When a (1 1 0)-oriented HfPd$_2$Ag surface [P4/mmm] (7.2 Å thick film) is calculated with r2SCAN+SOC, the surface energy is 1.48 J/m².